Computed values

* K3YBi2 in P63mc: r2SCAN+rVV10 volume 41 Å³/atom
* LaRhH3 in Pm-3m: r²SCAN volume 11 Å³/atom